{"compound": "WNi4", "space_group": "I4/m", "method": "r²SCAN", "remark": "without LO-TO splitting", "top optical phonon [cm-1]": 270}
{"compound": "CCsN₇", "space_group": "P2₁2₁2₁", "method": "r²SCAN", "remark": "without LO-TO splitting", "top optical phonon [cm-1]": 2247}
{"compound": "As₂F₁₂MnO₄S₂", "space_group": "Fdd2", "method": "r2SCAN+U", "remark": "without LO-TO splitting", "top optical phonon [cm-1]": 1346}
{"compound": "B₆CaHfO₁₈Sr₆", "space_group": "R3̄", "method": "r²SCAN", "remark": "without LO-TO splitting", "top optical phonon [cm-1]": 1350}
{"compound": "CuTaS3", "space_group": "Pnma", "method": "r²SCAN", "remark": "without LO-TO splitting", "top optical phonon [cm-1]": 430}
{"compound": "PrZn₂", "space_group": "Imma", "method": "r²SCAN", "remark": "without LO-TO splitting", "top optical phonon [cm-1]": 177}
{"compound": "ordered Bi₂Te₁.₅S₁.₅", "space_group": "R3m", "method": "r2SCAN+rVV10", "remark": "without LO-TO splitting", "top optical phonon [cm-1]": 238}
{"compound": "K2AlF5", "space_group": "P4/mmm", "method": "r²SCAN", "remark": "without LO-TO splitting", "top optical phonon [cm-1]": 638}
{"compound": "Lu4Zr3O12", "space_group": "P1", "method": "r²SCAN", "remark": "without LO-TO splitting", "top optical phonon [cm-1]": 720}
{"compound": "GaO₆RuSr₂", "space_group": "Fm3̄m", "method": "r²SCAN", "remark": "has imaginary modes; without LO-TO splitting", "top optical phonon [cm-1]": 819}
{"compound": "BaIn₂O₄", "space_group": "P2₁/c", "method": "r²SCAN", "remark": "without LO-TO splitting", "top optical phonon [cm-1]": 711}
{"compound": "Mg₂O₃Sr", "space_group": "Immm", "method": "r²SCAN", "remark": "without LO-TO splitting", "top optical phonon [cm-1]": 564}
{"compound": "As₂Be", "space_group": "C2/c", "method": "r²SCAN", "remark": "without LO-TO splitting", "top optical phonon [cm-1]": 599}
{"compound": "NaCoPO4", "space_group": "P21/c", "method": "r2SCAN+U", "remark": "without LO-TO splitting", "top optical phonon [cm-1]": 1144}
{"compound": "AuIrS₂", "space_group": "R3̄m", "method": "r²SCAN", "remark": "without LO-TO splitting", "top optical phonon [cm-1]": 458}
{"compound": "rock-salt CsH", "space_group": "Fm-3m", "method": "r2SCAN+rVV10", "remark": "without LO-TO splitting", "top optical phonon [cm-1]": 438}
{"compound": "CsN₇P₄", "space_group": "Pnma", "method": "r²SCAN", "remark": "without LO-TO splitting", "top optical phonon [cm-1]": 1356}
{"compound": "IrNa₄O₄", "space_group": "I4/m", "method": "r²SCAN", "remark": "without LO-TO splitting", "top optical phonon [cm-1]": 709}
{"compound": "Cd₃Se₄TeZn₂", "space_group": "Imm2", "method": "r2SCAN+rVV10", "remark": "without LO-TO splitting", "top optical phonon [cm-1]": 220}
{"compound": "MgO₅Zr₂", "space_group": "Cmcm", "method": "r²SCAN", "remark": "without LO-TO splitting", "top optical phonon [cm-1]": 728}
{"compound": "Ba(NO3)Cl", "space_group": "Pnma", "method": "r²SCAN", "remark": "without LO-TO splitting", "top optical phonon [cm-1]": 1463}
{"compound": "B₃H₁₂Li₂Rb", "space_group": "P6₂22", "method": "r²SCAN", "remark": "has imaginary modes; without LO-TO splitting", "top optical phonon [cm-1]": 2474}
{"compound": "FeHfSi", "space_group": "Pnma", "method": "r²SCAN", "remark": "without LO-TO splitting", "top optical phonon [cm-1]": 393}
{"compound": "N₄TiV₃", "space_group": "Pm3̄m", "method": "r²SCAN", "remark": "has imaginary modes; without LO-TO splitting", "top optical phonon [cm-1]": 570}